Computed values

formula & case & method & remark & Ea from the adsorbed reactant [eV] \\
\hline
B–C bond cleavage (BC* → B* + C*) on the (0001) face of Ru & - & r2SCAN+rVV10//rev-vdW-DF2 & the same calculation in rev-vdW-DF2 missed its lab check & 0.92 \\
elementary step MoOCl₄* → MoCl₄* + O* on Si-covered Mo(110) with 10.7 preadsorbed Si atoms per nm² & supercell area of 1.12 nm² & r2SCAN+rVV10//rev-vdW-DF2 & the same calculation in rev-vdW-DF2 missed its lab check on clean surfaces' barriers; the surface itself rearranges; an adsorbed state may be short-lived; it may split as it lands; a ligand has nearly left the adsorbed molecule & 0.35 \\